Calculated properties

| crystal | symmetry | functional | result |
|---|---|---|---|
| elpasolite Cs2LiEuCl6 | - | r²SCAN+rVV10 | band centre from the valence band top (filled shells, Cl 3p) -1.21 eV |
| Ba2TiVS6 | C2/m, no. 12 | r²SCAN | band centre from the valence band top (filled shells, S 3p) -2.66 eV |
| Cs2NaAlSb2 | Ibam, no. 72 | r²SCAN+rVV10 | band centre from the valence band top (filled shells, Sb 5p) -1.30 eV |
| RbLiGaI3 | P21/m | r²SCAN+rVV10 | band centre from the valence band top (filled shells, I 5p) -2.00 eV |